{"compound": "Pd8In2Ge", "space_group": "Immm", "method": "r2SCAN meta-GGA", "resistivity times mean free path along worst axis [×10⁻¹⁶ Ω m²]": 20.3}
{"compound": "Nb3V8Sn", "space_group": "P3m1", "method": "r2SCAN meta-GGA", "electrons per atom (filled shells, Nb 4d)": 4.3, "band centre from the Fermi level (filled shells, Nb 4d) [eV]": -1.68, "electrons per atom (filled shells, V 3d)": 4.0, "band centre from the Fermi level (filled shells, V 3d) [eV]": -1.40, "electrons per atom (filled shells, Sn 5s)": 1.3, "band centre from the Fermi level (filled shells, Sn 5s) [eV]": -8.49}
{"compound": "TiVCrFe", "space_group": "P4mm", "method": "r2SCAN meta-GGA", "plasma frequency [eV]": 4.71, "rms Fermi velocity [×10⁵ m/s]": 4.12, "resistivity times mean free path [×10⁻¹⁶ Ω m²]": 9.87, "lowest plasma frequency [eV]": 4.48, "highest plasma frequency [eV]": 4.82, "resistivity times mean free path along best axis [×10⁻¹⁶ Ω m²]": 9.38}
{"compound": "ZnSb2O(PO4)2", "space_group": "P2_12_12_1", "method": "r2SCAN meta-GGA", "nearest neighbours (P–O) [Å]": 1.50, "nearest neighbours (Sb–O) [Å]": 1.95, "nearest neighbours (Zn–O) [Å]": 1.99}
{"compound": "YbPt2Si2", "space_group": "I4/mmm", "method": "r2SCAN meta-GGA", "wavelength (dip in reflectance) [nm]": 400, "reflectance (dip in reflectance) [%]": 31}
{"compound": "K3TlU2Te6", "space_group": "C2/m", "method": "HSE06 hybrid DFT", "calculated band gap [eV]": 1.11}
{"compound": "C15H11CrNO3", "space_group": "P-1", "method": "r²SCAN + SOC", "valence spin splitting [meV]": 0.00, "valence spin splitting coefficient α [eV Å]": 0.00, "conduction spin splitting [meV]": 0.00, "conduction spin splitting coefficient α [eV Å]": 0.00}
{"compound": "CsYSiO4", "space_group": "P2_1/m", "method": "r2SCAN meta-GGA", "calculated band gap [eV]": 5.33}